Simulation summary

DD-PBE0 predicts that chlorine substituting for oxygen in amorphous InGaZnO4 (O site with Zn–O = 1.91 Å and In–O = 2.16, 2.16, 2.29 Å before defect formation) (remark: a learned potential made the glass; not checked against measurements; one site in one model) has a Fermi level, counted upwards from the conduction band minimum, at which the ion takes two electrons and parts into a neutral O vacancy and a distant ion (charge +1) of 0.09 eV.